Crystal	Space group	Functional	Remark	Result
F6NaRhSr	#149	DFT (PBEsol)	-	shear modulus (Hill average) 20.93 GPa; Young's modulus (Hill average) 56.03 GPa; elastic constant C11 82.22 GPa; elastic constant C12 47.70 GPa; elastic constant C13 48.75 GPa
AlLiS2	#122	r2SCAN0	-	calculated smallest direct gap 5.533 eV
marcasite-type RuTe2	#58	WC	-	calculated smallest direct gap 1.042 eV
ScInN2	I41/amd	PET-OMAD-S (machine-learned potential)	without LO-TO splitting	highest zone-center phonon 511 cm-1